Calculated properties

We ran PBE0-D3(BJ)/SMD//B3LYP-D4 on the oxidation of the Si–H bond in the silicon cluster model SiH(SiH₃)F–H by aqueous H₂O₂ (3 further explicit waters, etchant at 1 mol/L, multistep oxidation) (remark: this method missed its lab check) and found that its Gibbs energy barrier at 25 °C (largest rise from the reactants or any minimum reached first) is 90.4 kJ/mol and its log10 of the Eyring rate per bond in s⁻¹ (25 °C, 1 mol/L of etchant) is -3.0.
We ran PBE0-D3(BJ)/SMD//B3LYP-D4 on the SiF₃-NHSiF₃ + H₃PO₄ reaction in water (Si–N bond breaking, silicon nitride cluster model) (3 further explicit waters, etchant at 1 mol/L, associative path) (remark: this method missed its lab check; ωB97M-V's Si-N barriers are far below those from measured etch rates) and found that its Gibbs energy barrier at 25 °C (largest rise from the reactants or any minimum reached first) is 45.2 kJ/mol and its log10 of the Eyring rate per bond in s⁻¹ (25 °C, 1 mol/L of etchant) is 4.9.
We ran r²SCAN-D4/SMD//B3LYP-D4 on the aqueous oxidation of the Ge-Si bond of GeH(SiH3)2-SiH3 (a cluster model of SiGe) by H2SO5 (3 further explicit waters, etchant at 1 mol/L, its parts already together, one-step oxidation) (remark: this method missed its lab check; ωB97M-V's barriers for Ge and SiGe are far above those from measured etch rates) and found that its Gibbs energy barrier at 25 °C (largest rise from the reactants or any minimum reached first) is 74.9 kJ/mol and its log10 of the Eyring rate per bond in s⁻¹ (25 °C, 1 mol/L of preassociated etchant) is -0.3.
When NH₃-induced Ti–N bond rupture in the oxidized titanium nitride surface model Ti(OH)₃-NHTi(OH)₃ under aqueous conditions (3 further explicit waters, etchant at 1 mol/L, a path on which the metal first binds the new group) is calculated with PBE0-D3(BJ)/SMD//B3LYP-D4 (remark: this method missed its lab check; the metal has fewer neighbors than in many solids, so may react far more easily than its film; the metal may hold too few waters; ωB97M-V's barriers on metals are below measured ones; forms with a further bridge, which can be much lower, were left out), the Gibbs energy barrier at 25 °C (largest rise from the reactants or any minimum reached first) is 33.8 kJ/mol and the log10 of the Eyring rate per bond in s⁻¹ (25 °C, 1 mol/L of etchant) is 6.9.
We ran PBE0-D3(BJ)/SMD//B3LYP-D4 on the aqueous cleavage of the Si-O bond of SiF3-OGe(OH)3 (a cluster model of SiGe's oxide) by H3PO4 (3 further explicit waters, etchant at 1 mol/L, an alternative to the lowest path found, associative path) (remark: this method missed its lab check) and found that its Gibbs energy barrier at 25 °C (largest rise from the reactants or any minimum reached first) is 54.0 kJ/mol.
When the reaction of water with Ge(OH)F₂-OSiH₃ (SiGe oxide cluster model) that breaks the Ge–O bond in aqueous solution (3 further explicit waters, in pure water, a second alternative to the lowest path found, associative path) is calculated with LC-ωPBE-D3(BJ)/SMD//B3LYP-D4 (remark: this method missed its lab check; rough, as a constrained structure stands in for a saddle), the Gibbs energy barrier at 25 °C (largest rise from the reactants or any minimum reached first) is 33.5 kJ/mol.
When the hydrolysis of the Si–O bond of Si(CH₃)F₂-OSiH₃ (a low-k organosilicate cluster model) in aqueous solution (3 further explicit waters, in pure water, an alternative to the lowest path found, associative path) is calculated with LC-ωPBE-D3(BJ)/SMD//B3LYP-D4 (remark: this method missed its lab check), the Gibbs energy barrier at 25 °C (largest rise from the reactants or any minimum reached first) is 73.4 kJ/mol.
We ran PBE0-D3(BJ)/SMD//B3LYP-D4 on the SiH(OH)-Si bond along an edge of a ten-atom silicon cage with H caps, as on Si(100), under aqueous peracetic acid/HF oxidation (3 further explicit waters, etchant at 1 mol/L, its parts already together, an alternative to the lowest path found, multistep oxidation) (remark: this method missed its lab check) and found that its Gibbs energy barrier at 25 °C (largest rise from the reactants or any minimum reached first) is 78.8 kJ/mol.
When germanium-silicon bond oxidation by an aqueous etchant of H₂O₂ plus NH₃ in the GeH(OH)₂-SiH₃ cluster used to model SiGe (3 further explicit waters, etchant at 1 mol/L, its parts already together, multistep oxidation) is calculated with PBE0-D3(BJ)/SMD//B3LYP-D4 (remark: this method missed its lab check; ωB97M-V's barriers for Ge and SiGe are far above those from measured etch rates), the Gibbs energy barrier at 25 °C (largest rise from the reactants or any minimum reached first) is 49.1 kJ/mol and the log10 of the Eyring rate per bond in s⁻¹ (25 °C, 1 mol/L of preassociated etchant) is 4.2.
When the reaction of the HF₂⁻ anion with SiH₂(GeH₃)–GeH₃ (model compound for SiGe) that cleaves the Si–Ge linkage in water (2 further explicit waters, etchant at 1 mol/L, an alternative to the lowest path found, associative path) is calculated with PBE0-D3(BJ)/SMD//B3LYP-D4 (remark: this method missed its lab check; ωB97M-V's barriers for Ge and SiGe are far above those from measured etch rates), the Gibbs energy barrier at 25 °C (largest rise from the reactants or any minimum reached first) is 100.5 kJ/mol.
When H₃PO₄-assisted aqueous Si–N bond hydrolysis at SiF₂-NH in the cyclic silicon nitride cluster model SiF₂NH(SiH₂NH) (3 further explicit waters, etchant at 1 mol/L, associative path) is calculated with PBE0-D3(BJ)/SMD//B3LYP-D4 (remark: this method missed its lab check; another path, with a much lower barrier, may be taken instead; ωB97M-V's Si-N barriers are far below those from measured etch rates), the Gibbs energy barrier at 25 °C (largest rise from the reactants or any minimum reached first) is 52.4 kJ/mol and the log10 of the Eyring rate per bond in s⁻¹ (25 °C, 1 mol/L of etchant) is 3.6.
When the aqueous cleavage of the Si-N bond of SiF3-NHSiH3 (a cluster model of silicon nitride) by F⁻ (6 further explicit waters, etchant at 1 mol/L, associative path) is calculated with ωB97M-V/SMD//B3LYP-D4 (remark: this method missed its lab check; another path, with a much lower barrier, may be taken instead; ωB97M-V's Si-N barriers are far below those from measured etch rates), the Gibbs energy barrier at 25 °C (largest rise from the reactants or any minimum reached first) is 35.5 kJ/mol and the log10 of the Eyring rate per bond in s⁻¹ (25 °C, 1 mol/L of etchant) is 6.6.
When the combined attack of HF and H₃O⁺ on a GaF₂(H₂O)-OGa(OH)₂(H₂O) cluster representing Ga₂O₃ with Ga–O bond rupture in aqueous medium (3 further explicit waters, etchant at 1 mol/L, its parts already together, a path on which the metal first binds the new group) is calculated with LC-ωPBE-D3(BJ)/SMD//B3LYP-D4 (remark: this method missed its lab check; the metal has fewer neighbors than in many solids, so may react far more easily than its film; the metal may hold too few waters; ωB97M-V's barriers on metals are below measured ones; forms with a further bridge, which can be much lower, were left out), the Gibbs energy barrier at 25 °C (largest rise from the reactants or any minimum reached first) is 46.4 kJ/mol and the log10 of the Eyring rate per bond in s⁻¹ (25 °C, 1 mol/L of preassociated etchant) is 4.7.
We ran LC-ωPBE-D3(BJ)/SMD//B3LYP-D4 on the aqueous cleavage of the Ge-Si bond of GeH2-Si on an edge of a ten-atom cage cut from silicon and capped with H, as on a (100) face, with Si elsewhere (a cluster model of SiGe) by F⁻ (3 further explicit waters, etchant at 1 mol/L, direct path with no adduct) (remark: this method missed its lab check; ωB97M-V's barriers for Ge and SiGe are far above those from measured etch rates) and found that its Gibbs energy barrier at 25 °C (largest rise from the reactants or any minimum reached first) is 176.9 kJ/mol and its log10 of the Eyring rate per bond in s⁻¹ (25 °C, 1 mol/L of etchant) is -18.2.
When the aqueous cleavage of the Zn-O bond of Zn(OH)(H2O)2-OZn(OH)(H2O)2 (a cluster model of an oxide of In, Ga, Zn or Sn, such as IGZO or ITO) by Cl⁻ (3 further explicit waters, etchant at 1 mol/L, a path on which the metal first binds the new group) is calculated with r²SCAN-D4/SMD//B3LYP-D4 (remark: this method missed its lab check; the metal has fewer neighbors than in many solids, so may react far more easily than its film; the metal may hold too few waters; ωB97M-V's barriers on metals are below measured ones; forms with a further bridge, which can be much lower, were left out), the Gibbs energy barrier at 25 °C (largest rise from the reactants or any minimum reached first) is 42.5 kJ/mol and the log10 of the Eyring rate per bond in s⁻¹ (25 °C, 1 mol/L of etchant) is 5.4.
We ran PBE0-D3(BJ)/SMD//B3LYP-D4 on the aqueous cleavage of the Si-O bond of Si(OH)₂-O in the ring Si(OH)₂O(SiH₂O)₄ (a cluster model of SiO₂) by HF₂⁻ (3 further explicit waters, etchant at 1 mol/L, associative path) (remark: this method missed its lab check; rough, as its top isn't a saddle) and found that its Gibbs energy barrier at 25 °C (largest rise from the reactants or any minimum reached first) is 45.4 kJ/mol and its log10 of the Eyring rate per bond in s⁻¹ (25 °C, 1 mol/L of etchant) is 4.8.
When the aqueous cleavage of the Si-Br bond of Si(SiH3)3-Br (a cluster model of silicon after a halogen's etch) by OH⁻ (no further explicit waters, etchant at 1 mol/L, direct path with no adduct) is calculated with PBE0-D3(BJ)/SMD//B3LYP-D4 (remark: this method missed its lab check; rough, as its top isn't a saddle; with so few waters the barrier may be far off), the Gibbs energy barrier at 25 °C (largest rise from the reactants or any minimum reached first) is 21.7 kJ/mol and the log10 of the Eyring rate per bond in s⁻¹ (25 °C, 1 mol/L of etchant) is 9.0.
When acetic acid-induced W–O scission in WO₂(OH)-OWO₂OH (a cluster mimicking WO₃) in aqueous medium (3 further explicit waters, etchant at 1 mol/L, a path on which the metal first binds the new group) is calculated with LC-ωPBE-D3(BJ)/SMD//B3LYP-D4 (remark: this method missed its lab check; the metal has fewer neighbors than in many solids, so may react far more easily than its film; the metal may hold too few waters; ωB97M-V's barriers on metals are below measured ones; forms with a further bridge, which can be much lower, were left out), the Gibbs energy barrier at 25 °C (largest rise from the reactants or any minimum reached first) is 45.0 kJ/mol and the log10 of the Eyring rate per bond in s⁻¹ (25 °C, 1 mol/L of etchant) is 4.9.
We ran r²SCAN-D4/SMD//B3LYP-D4 on the aqueous cleavage of the Si-C bond of Si(OSiH3)2(OH)-CH3 (a cluster model of a low-k organosilicate) by H3PO4 (3 further explicit waters, etchant at 1 mol/L, a second alternative to the lowest path found, dissociative path) (remark: this method missed its lab check; rough, as a constrained structure stands in for a saddle) and found that its Gibbs energy barrier at 25 °C (largest rise from the reactants or any minimum reached first) is 176.9 kJ/mol.
We ran PBE0-D3(BJ)/SMD//B3LYP-D4 on the reaction of the HF₂⁻ anion with Zr(OH)F₂–OZr(OH)₃ (model compound for ZrO₂) that cleaves the Zr–O linkage in water (3 further explicit waters, etchant at 1 mol/L, an alternative to the lowest path found, a path on which the metal first binds the new group) (remark: this method missed its lab check; the metal has fewer neighbors than in many solids, so may react far more easily than its film; the metal may hold too few waters; ωB97M-V's barriers on metals are below measured ones; forms with a further bridge, which can be much lower, were left out) and found that its Gibbs energy barrier at 25 °C (largest rise from the reactants or any minimum reached first) is 46.3 kJ/mol.
We ran ωB97M-V/SMD//B3LYP-D4 on neutral aqueous hydrolysis of VO(OH)₂–OVO(OH)₂ (a cluster mimicking V₂O₅) at the V–O bond (3 further explicit waters, in pure water, hydrolysis) (remark: this method missed its lab check; the metal has fewer neighbors than in many solids, so may react far more easily than its film; the metal may hold too few waters; ωB97M-V's barriers on metals are below measured ones; forms with a further bridge, which can be much lower, were left out) and found that its Gibbs energy barrier at 25 °C (largest rise from the reactants or any minimum reached first) is 44.9 kJ/mol and its log10 of the Eyring rate per bond in s⁻¹ (25 °C, in pure water) is 4.9.
We ran ωB97M-V/C-PCM//B3LYP-D4 on the reaction of water with Ge(OH)₃-OSiH₃ (SiGe oxide cluster model) that breaks the Ge–O bond in aqueous solution (6 further explicit waters, in pure water, associative path) (remark: this method missed its lab check) and found that its Gibbs energy barrier at 25 °C (largest rise from the reactants or any minimum reached first) is 43.4 kJ/mol and its log10 of the Eyring rate per bond in s⁻¹ (25 °C, in pure water) is 5.2.
When the aqueous cleavage of the Si-Si bond of Si(OH)3-SiH2PH2 (a cluster model of phosphorus-doped silicon) by water (3 further explicit waters, in pure water, associative path) is calculated with LC-ωPBE-D3(BJ)/SMD//B3LYP-D4 (remark: this method missed its lab check), the Gibbs energy barrier at 25 °C (largest rise from the reactants or any minimum reached first) is 110.0 kJ/mol and the log10 of the Eyring rate per bond in s⁻¹ (25 °C, in pure water) is -6.5.
We ran ωB97M-V/C-PCM//B3LYP-D4 on aqueous-phase Si–H bond scission by H2O with NH₃ assistance in the Si model cluster SiH₂(SiH₃)-H (3 further explicit waters, etchant at 1 mol/L, associative path) (remark: this method missed its lab check) and found that its Gibbs energy barrier at 25 °C (largest rise from the reactants or any minimum reached first) is 92.8 kJ/mol and its log10 of the Eyring rate per bond in s⁻¹ (25 °C, 1 mol/L of etchant) is -3.5.